Calculated properties

- Ge4Si (space group C2/m), (100) slab, slab thickness 5.7 Å, H-passivated: DFT (PBEsol) conduction band minimum below the vacuum level 3.3 eV
- ScHf2Al3 (space group Imma): DFT (PBEsol) D(E) averaged from about 0.4 eV below to about 0.4 eV above E_F 0.760 states/eV per atom
- Ca3Ag3AsSb2 (space group P-62m), (10-10) slab, 12.7 Å thick film: DFT (PBEsol) E_surf 0.9 J m-2
- TaNbMoMn (space group P4mm), (110) slab, 6.6 Å thick film: MS0 (remark: doubtful) spin polarization ratio near the Fermi energy -22.29 %
- CrCo2Zn2 (space group I4/mmm), manganese replacing chromium (Mn(Cr)), 1 in every 5 substituted: DFT (PBEsol) D(E) averaged from about 0.4 eV below to about 0.4 eV above E_F 0.743 states/eV per atom
- LaBiO4 (space group C2/c), (001) slab, 10.3 Å thick film: DFT (PBEsol) conduction band minimum below the vacuum level 5.2 eV
- D022 vanadium trialuminide (space group I4/mmm), mercury replacing aluminum (Hg(Al)) (site 2 of 2), 1 in every 27 substituted: PBEsol+DMFT largest persistent d-electron local moment in the paramagnet 0.265 μ_B, largest instantaneous d-electron local moment 1.880 μ_B
- SrCuBi (space group P-6m2), (11-20) slab, 18.2 Å thick film: DFT-LDA work function Φ 3.7 eV
- Y3PdAl3Si2 (space group P-62m), (10-10) surface, 11.8 Å film: HSE06 hybrid DFT (remark: doubtful: it includes the strain energy of another functional's geometry) E_surf 1.2 J m-2
- Sn2Ge5Si (space group Pmm2), neutral tin antisite on the germanium site (Sn(Ge)) (site 1 of 5), 32-atom simulation cell: PBEsol0 calculated largest spacing between adjacent energy levels near the Fermi level 0.655 eV, calculated energy gap between occupied and unoccupied states 0.655 eV
- Hf2PdNiSi4 (space group Pm), antimony replacing silicon (Sb(Si)) (site 4 of 4), 1 in every 16 substituted: OFR2 (remark: doubtful: it includes the strain energy of another functional's geometry) substitution energy 0.4 eV
- L10 NiFe (space group P4/mmm), niobium replacing nickel (Nb(Ni)), 1 in every 16 substituted: DFT (PBEsol) substitution energy 0.5 eV
- Hf5ZrTi2N4 (space group P1), neutral titanium monovacancy (V(Ti)), 36-atom simulation cell: r2SCAN meta-GGA average nearest-neighbor outward relaxation at the defect site 0.039 Å, maximum atomic displacement in the host lattice 0.102 Å
- Mn2PtNi9 (space group Cmmm), neutral Pt-on-Ni antisite (site 4 of 4), 24-atom cell, from the pure elements: rev-vdW-DF2 (remark: doubtful: it includes the strain energy of another functional's geometry) energy of formation -0.1 eV
- HZO (space group I41/amd), (110) slab, 7.1 Å thick film: DFT-LDA calculated E_gap 3.1 eV
- manganese tetrachloride (space group C2/c), neutral interstitial chlorine (Cl(i)), 30-atom simulation cell, Mn-rich chemical potentials: r2SCAN meta-GGA (remark: doubtful: it includes the strain energy of another functional's geometry) energy of formation 2.3 eV
- Sc2AsSb (space group R-3m), (11-20) slab, 5.9 Å thick film: r2SCAN meta-GGA E_surf 1.3 J m-2
- RbKPb2I6 (space group R3), selenium replacing iodine (Se(I)) (site 1 of 2), 1 in every 18 substituted: HSE06 hybrid DFT (remark: doubtful) net spin magnetisation per cell 1 μ_B
- rhombohedral antimony (space group R-3m): r2SCAN+SOC (remark: doubtful: the k-mesh, or the interpolation on it, may be too coarse) D(E) averaged from about 0.4 eV below to about 0.4 eV above E_F 0.131 states/eV per atom
- Ga2SeS (space group P-3m1), nanosheet, layer count 1: PBEsol+D3(BJ) (remark: doubtful) conduction band minimum below the vacuum level 3.6 eV
- Pd2Ni (space group Immm): PET-OMat-S (machine-learned potential) enthalpy of formation 0.0 eV atom⁻¹
- ScTi2Ir9 (space group P4/mmm): BLYP (remark: doubtful: it includes the strain energy of another functional's geometry) enthalpy of formation -0.7 eV atom⁻¹
- In2Al3Sb5 (space group I-4m2): PET-MAD-S 1.6 (machine-learned potential) lowest zone-centre optic mode frequency (negative when imaginary) 37.66 cm⁻¹
- Pd8Zn3P2 (space group Cmmm), (110) slab, 13.0 Å thick film: BEEF-vdW (remark: doubtful: it includes the strain energy of another functional's geometry) E_surf 0.9 J m-2
- TaIr2Cu (space group P4/mmm), molybdenum replacing tantalum (Mo(Ta)), 1 in every 8 substituted: DFT-LDA (remark: doubtful: it includes the strain energy of another functional's geometry) substitution energy 2.1 eV
- Pd5Sn (space group Cmmm), neutral Sn-on-Pd antisite (site 1 of 3), 36-atom cell: r2SCAN meta-GGA D(E) averaged from about 0.4 eV below to about 0.4 eV above E_F 0.557 states/eV per atom
- Ba3Ru2NiO9 (space group P-3m1), iridium replacing ruthenium (Ir(Ru)), 1 in every 4 substituted: mBEEF (remark: not the ground state; doubtful) D(E) averaged from about 0.4 eV below to about 0.4 eV above E_F 0.237 states/eV per atom, spin polarization ratio near the Fermi energy 14.52 %, net spin magnetisation per cell 10.64 μ_B, largest local magnetic moment (spin contribution) 1.920 μ_B
- MgLa2SnO6 (space group R-3), Zr substituting for La, 1 in 6: HSE06 hybrid DFT calculated largest spacing between adjacent energy levels near the Fermi level 2.524 eV, calculated energy gap between occupied and unoccupied states 1.168 eV, net spin magnetisation per cell 1 μ_B, largest local magnetic moment (spin contribution) 0.351 μ_B
- Ge2SbS3 (space group P-1), neutral germanium monovacancy (V(Ge)) (3-fold site), 36-atom simulation cell: r2SCAN+rVV10 average nearest-neighbor outward relaxation at the defect site 0.047 Å, maximum atomic displacement in the host lattice 0.345 Å
- Mg5Rh4Pd (space group P4/mmm): HSE06 hybrid DFT (remark: doubtful: it includes the strain energy of another functional's geometry) enthalpy of formation -0.7 eV atom⁻¹
- AuAg2In (space group I-4m2): OFR2 D(E) averaged from about 0.4 eV below to about 0.4 eV above E_F 0.301 states/eV per atom
- CdZn2Se2Te (space group P3m1): Stillinger-Weber (force field) bulk modulus B 63 GPa